First-principles data

PBEsol (partly with r2SCAN force constants) + T-matrix and Boltzmann transport predicts that a Ba atom occupying a Ga lattice site in beta-gallium oxide (q = -1 defects at 1x10^20 cm^-3 on fourfold (tetrahedral) Ga sites, ignoring scattering from mobile carriers) (remark: the same calculation in r2SCAN missed its lab check on dopants that give free carriers) has an average defect scattering rate of 1.5 THz phonons from mass contrast alone of 0.60 ns⁻¹, an average defect scattering rate of 2 THz phonons from mass contrast alone of 3.3 ns⁻¹, an average defect scattering rate of 3 THz phonons from mass contrast alone of 43 ns⁻¹, an average defect scattering rate of 4 THz phonons from mass contrast alone of 29 ns⁻¹ and an average defect scattering rate of 6 THz phonons from mass contrast alone of 19 ns⁻¹. PBEsol (partly with r2SCAN force constants) + T-matrix and Boltzmann transport predicts that Sn on Zn's site in ZnInGaO4 (space group R3m) (ordered model, charge +2, no free-carrier scattering, 1e20 defects/cm³) (remark: the same calculation in r2SCAN missed its lab check on dopants that give free carriers; the real, disordered material conducts heat much less well) has an average defect scattering rate of 1.5 THz phonons from mass contrast alone of 0.58 ns⁻¹.